Calculated properties

Compound & Space group & Theory & Result & experiment \\
\hline
Ba$_6$Mg$_5$In & Immm & r2SCAN & interband ε$_2$ at 3 eV 6.4; interband ε$_2$ at 5 eV 2.2 & - \\
RaZn(CO3)F2 & P63/m & r2SCAN & energy separation ΔE to the next valence band 0.00 eV & - \\
Ti2NiPdCu2In2 & P-4m2 & r2SCAN & bulk modulus B$_0$ 148 GPa & - \\
ordered CsBr$_{0.2}$Cl$_{0.8}$ & I4/m & r2SCAN+rVV10 & ratio of bulk to shear moduli (K/G) 2.56; longitudinal wave velocity 2.62 km/s; S-wave velocity V$_S$ 1.33 km/s; average speed of sound 1.49 km/s; Debye temperature (Θ$_D$) 127 K; theoretical minimum κ$_L$ 0.24 W/mK & - \\
La2Sc & C2/m & r2SCAN & shear modulus of elasticity 20.4 GPa; Young's modulus (Y) 49.6 GPa; Poisson's ratio ν 0.21; ρ$_{calc}$ 5.28 g/cm^3; B 29.0 GPa; A^U 1.1 & - \\
Ag$_2$SbTeS$_4$ & C2/c & r2SCAN & centroid of the occupied Te 5s PDOS (E$_F$ = 0) -11.11 eV; Te 5p electron count per atom (filled states) 3.5; S 3p electron count per atom (filled states) 4.7; centroid of the occupied S 3p PDOS (E$_F$ = 0) -3.54 eV & - \\
BaMg$_{10}$Ag$_2$ & Fmmm & r2SCAN & EFG tensor eigenvalue V$_{zz}$ for Ba 3.88 ×10²¹ V/m²; Ba quadrupolar asymmetry parameter η$_Q$ 0.08; modulus of the barium nuclear quadrupole coupling e²Qq/h 22.1 MHz; highest ν$_{NQR}$(Ba) 11.1 MHz; EFG tensor eigenvalue V$_{zz}$ for Ag -3.49 ×10²¹ V/m²; Ag quadrupolar asymmetry parameter η$_Q$ 0.27 & - \\
Nb2Te4O13 & P-1 & r2SCAN & stiffness coefficient c$_{11}$ 141 GPa; stiffness coefficient c$_{12}$ 5.5 GPa; stiffness coefficient c$_{13}$ 13.4 GPa; stiffness coefficient c$_{22}$ 92.8 GPa; stiffness coefficient c$_{23}$ 26.1 GPa; stiffness coefficient c$_{33}$ 85.0 GPa & - \\
LaFeAl$_4$ & Pmma & r2SCAN & magnetic moment per atom 0.00 μB/atom & - \\
ScCoSi$_2$ & Immm & r2SCAN & interband ε$_2$ at 3 eV 17; interband ε$_2$ at 5 eV 11 & - \\
NiCuGa2 & Pnma & r2SCAN & shortest Cu–Ga bond length 2.43 Å; shortest Ni–Ga bond length 2.47 Å & - \\
Tl$_6$PuBr$_8$ & P$\bar{3}$1m & r2SCAN+U & shortest Pu–Br bond length 3.00 Å; shortest Tl–Br bond length 3.32 Å & - \\
CuAl & Cmcm & r2SCAN & EFG tensor eigenvalue V$_{zz}$ for Cu 3.09 ×10²¹ V/m²; Cu quadrupolar asymmetry parameter η$_Q$ 0.39; modulus of the copper nuclear quadrupole coupling e²Qq/h 16.4 MHz; highest ν$_{NQR}$(Cu) 8.43 MHz; EFG tensor eigenvalue V$_{zz}$ for Al -0.57 ×10²¹ V/m²; Al quadrupolar asymmetry parameter η$_Q$ 0.79 & - \\
La$_3$Pt$_2$Al$_9$ & Immm & r2SCAN & bulk resistivity times mean free path along the axis where the product is largest 36.1 ×10⁻¹⁶ Ω m² & - \\
CePa$_4$O$_{10}$ & I4/mmm & r2SCAN & size of the spin moment per cerium atom with spin-orbit interaction included 0.82 Bohr magnetons; size of the spin moment per protactinium atom with spin-orbit interaction included 0.01 Bohr magnetons & - \\
Sc$_4$Bi$_2$SbSe & P2/m & r2SCAN+rVV10 & average volume per atom 24.7 Å³ per atom & - \\
Li2SrOsCl8 & P-1 & r2SCAN+rVV10 & average electron effective mass 44.00 m₀ & - \\
Ba$_2$PoO$_5$ & C2/c & r2SCAN & effective electron mass at 18° to the ab-plane normal 0.55 m₀; m$_e$* at 18° from a 0.72 m₀; electron m* (∥ b) 0.88 m₀ & - \\
K$_4$V$_2$O$_5$Se$_2$ & C2/m & r2SCAN & ΔE$_{hull}$ 12 meV atom⁻¹; cohesive energy per atom 4.57 eV per atom; ρ$_{calc}$ 2.88 g/cm^3 & - \\
Ni$_5$(TeO$_3$)$_4$Cl$_2$ & C2/c & r2SCAN+U+rVV10 & size of the spin moment per nickel atom with spin-orbit interaction included 1.69 Bohr magnetons & - \\
NaGeVS$_3$ & P2$_1$/m & r2SCAN+rVV10 & spontaneous magnetization 0.19 T & - \\
Hf6Al6N & Fd-3m & r2SCAN & density of states at the Fermi level with spin-orbit coupling 0.48 per eV per atom; cohesive energy including spin-orbit coupling 5.51 eV per atom & - \\
YbSc$_2$Bi & Cmcm & r2SCAN+rVV10 & shortest Sc–Bi bond length 3.16 Å; smallest scandium–scandium separation d$_{min}$ 3.17 Å; shortest Yb–Bi bond length 3.22 Å & - \\
Y$_4$N$_2$Se$_2$S & C2/m & r2SCAN & stiffness coefficient c$_{46}$ -7.6 GPa & - \\
Cu$_2$RhSe$_2$S & C2/m & r2SCAN & average Bader volume of Cu 13.2 Å³; average Bader volume of Rh 14.9 Å³; average Bader volume of Se 23.3 Å³; average Bader volume of S 22.0 Å³ & - \\
Li2Zr2CoIrSn2 & P-4m2 & r2SCAN + SOC & SOC-induced valence-band spin splitting 0.00 meV; valence-band linear Rashba/Dresselhaus spin-splitting coefficient 0.05 eV Å; spin splitting of the conduction band 28 meV; spin-splitting coefficient α$_{CB}$ 0.17 eV Å & - \\
ZrMnNi & Imma & r2SCAN & reflectance at 450 nm 53 %; reflectance at 550 nm 59 %; reflectance at 633 nm 56 %; reflectance at 650 nm 57 % & - \\
Sb$_{16}$S$_3$ & R$\bar{3}$m & r2SCAN+rVV10 & average Bader volume of Sb 29.5 Å³; average Bader volume of S 25.7 Å³ & - \\
FeNi3 & Pmmm & r2SCAN & magnetic moment per atom 1.26 μB/atom & FeNi3 (Cu3Au type, Pm-3m): saturation moment per atom = 1.2 μB (ordered, approximate) \\
BaPd$_4$As$_3$ & P4/mmm & r2SCAN & interband ε$_2$ at 3 eV 5.9; interband ε$_2$ at 5 eV 7.2 & - \\
tetragonal NH$_6$PO$_4$ & - & HSE06 & calculated E$_g$ 7.42 eV & optical gap = 6.8 eV (approximate one-photon absorption edge) \\
CoNi & P4/nmm & r2SCAN & spontaneous magnetization 1.40 T; spin polarization at E$_F$ -67 % & Co0.5Ni0.5 (alloy, Fm-3m): saturation moment per atom = 1.14 μB \\